Computed values

Compound & Symmetry & Case & Method & V$_{rel}$(pair) − ΣV_rel(isolated defects) [Å^3] & Largest shift in position of any host atom [angstrom] & q$_{Bader}$(B) [e] & d$_{min}$(B-Cu) [angstrom] & q$_{Bader}$(H) [e] & d$_{min}$(H-Cu) [angstrom] \\
\hline
copper & Fm$\bar{3}$m & interstitial-interstitial B–H complex, supercell of 108 sites, pair distance 3.72 Å, 1 shared host neighbour, B with 6 and H with 6 neighbouring Cu & r2SCAN & 0.3 & 0.23 & -0.25 & 1.92 & -0.29 & 1.77 \\